Computed values

| Crystal | Symmetry | System | Theory | Remark | Result |
|---|---|---|---|---|---|
| monoclinic Fe₂Co₂Ni | C2/m, no. 12 | (001) face, 16.4 Å film | vdW-DF-C09 | doubtful: it includes the strain energy of another functional's geometry | specific surface energy 3.39 J m-2 |
| trigonal GeSi₃C₃Sn | P3m1, no. 156 | (11-20) face, 6.8 Å film | PBE | - | specific surface energy 0.91 J m-2 |
| trigonal Ca₂NH (dicalcium nitride hydride) | P-3m1, no. 164 | neutral N vacancy defect (Vac(N)), 36-atom cell, from the pure elements | PBE | doubtful: it includes the strain energy of another functional's geometry | defect formation enthalpy ΔH_f 3.13 eV |
| HfZrSe4 | C2/m | sheet, 3 layers | PBE+D3(BJ) | - | computed direct band gap 0.266 eV |
| SiGe | Imm2 | - | GFN1-xTB (tight binding) | - | computed electronic gap between occupied and empty levels 0.120 eV |
| K2Pb3P | R-3m | - | WC | doubtful: it includes the strain energy of another functional's geometry | formation enthalpy -0.13 eV atom⁻¹ |
| Hf4CN | Cmmm | (010) surface, 11.4 Å film | r²SCAN+rVV10 | - | workfunction 3.60 eV |
| trigonal Hf₂TiC₃ | P-3m1, no. 164 | neutral Ti vacancy defect (Vac(Ti)), 24-atom cell | r2SCAN | - | average outward relaxation of the first-neighbor shell around the defect 0.093 angstrom; maximum host-atom displacement 0.094 angstrom |
| AgCu2 | P-3m1 | (10-10) surface, 7.0 Å film | PBEsol | - | specific surface energy 1.38 J m-2 |
| tetragonal HfTi₂N₂O | I4mm, no. 107 | (110) face, 6.5 Å film | LDA | - | near-Fermi-level density of states (DOS, window half-width ≈ 0.2 eV) 0.524 states/eV per atom |
| orthorhombic InGaPSb | Pmc2₁, no. 26 | - | LDA | - | mean atomic volume 26.3 Å³ per atom |
| trigonal Se (elemental selenium) | P3₁21, no. 152 | neutral single vacancy (Vac(Se)), under -0.8% of biaxial strain in the (0001) plane, 27-atom cell, from the pure elements | PBE+D3(BJ) | doubtful: it includes the strain energy of another functional's geometry | defect formation enthalpy ΔH_f 1.23 eV |
| Ga2AlP2As | P3m1 | (11-20) surface, 3.9 Å film | PBEsol | - | specific surface energy 0.68 J m-2 |
| orthorhombic Mn₂GaSi | Pmn2₁, no. 31 | (100) face, 5.8 Å film | LDA | doubtful: it includes the strain energy of another functional's geometry | specific surface energy 2.01 J m-2 |
| tetragonal TaNb₂C₃ | I4/mmm, no. 139 | (001) face, 13.4 Å film | PBEsol | - | mean nearest-neighbour (NN) spacing 2.164 angstrom; extent of the slab's atomic coordinates along the surface normal 11.18 angstrom; closest atom–atom distance 2.065 angstrom |
| orthorhombic InAl₂Sb₃ | Imm2, no. 44 | - | r2SCAN | - | mean atomic volume 31.3 Å³ per atom |